Simulation summary

r2SCAN run on CaAuCuGe2 (#119) finished: DOS near EF (about ±0.2 eV) = 0.295 states/eV per atom
HSE06 run on AgGa7 (#225) finished: calculated energy gap = 0.00 eV